Simulation summary

crystal	symmetry	case	theory	result
cubic PbZrO3	Pm-3m	-	HSE06 with spin-orbit coupling	theoretical E_g 3.10 eV
CrNaBr3	R3c	-	r2SCAN+rVV10	heat of formation -1.26 eV per atom
InLaS2	R-3m	-	HSE	theoretical minimum vertical gap between the valence and conduction bands 2.56 eV
In2Au4Sm	I4/mmm	-	r²SCAN	heat of formation -0.53 eV per atom
SiH2Cl2	Cmc21	-	r2SCAN+D4	cell volume per atom 22.3 Å3/atom
NbGeSb	P4/nmm	-	r²SCAN	G-modulus 92 GPa; Young's modulus of elasticity 223 GPa
ULi4O5	I4/m	-	HSE	theoretical E_g 4.04 eV
Fe2LiAsO6	Pmn21	element: Li	r2SCAN+U	energy relative to competing phases after complete removal of lithium 87 meV per atom
WYB2	Pnma	-	GGA-PBE	net magnetic moment μ 0.00 μ_B/atom
LaYCu2Te4	P-3m1	-	HSEsol	net magnetic moment μ 0.00 μ_B/atom
CrBaCl4	I41md	-	GGA-PBE	theoretical minimum vertical gap between the valence and conduction bands 1.30 eV
chromium sulfide chloride (CrSCl)	Pbcm	-	r2SCAN+rVV10	net magnetic moment μ 0.00 μ_B/atom
Mn5O6	C2	-	r2SCAN+U	theoretical minimum vertical gap between the valence and conduction bands 0.43 eV
Pt4CaB	P6/mmm	-	r²SCAN	cell volume per atom 16.2 Å3/atom
PtNiSi	P-62m	-	r²SCAN	G-modulus 68.1 GPa; Young's modulus of elasticity 186 GPa
Si2O7B2	P-3	-	HSE	theoretical E_g 7.73 eV
Ca2ScTaO6	P21/c	-	r²SCAN	net magnetic moment μ 0.00 μ_B/atom
Cu4RbSe3	P4/mmm	-	r²SCAN	cell volume per atom 20.1 Å3/atom
Ti2EuNaO6	Cm	-	r²SCAN	heat of formation -3.13 eV per atom
Zr2Ti2Al3	P6/mmm	no spin	r²SCAN	cell volume per atom 18.1 Å3/atom
Sr2Ni2O3F2	Fmmm	-	r²SCAN	maximum atomic magnetic moment μ_max 1.34 μB; magnetisation μ_0M 0.00 T; E(lowest non-FM order) − E(FM) -240 meV per magnetic atom
L12 SnPd3	Pm-3m	-	PET-MAD, in a cluster expansion on structures that the potential relaxed and DFT didn't	order–disorder transition temperature from an MLIP-based cluster expansion 2400 K; temperature of complete disorder from a cluster expansion fitted to a machine-learned potential 2540 K; antisite fraction at 1000 K from an MLIP-based cluster expansion 0.0 %; cluster-expansion ordering energy based on a machine-learned interatomic potential 171 meV per atom
PtYAs	P63mc	-	GGA-PBEsol	crystallographic density D_x 10.09 g/cm³; density of states at the Fermi level 0.24 per eV per atom
cubic mercuric fluoride	-	-	HSE	theoretical minimum vertical gap between the valence and conduction bands 2.90 eV; crystallographic density D_x 9.19 g/cm³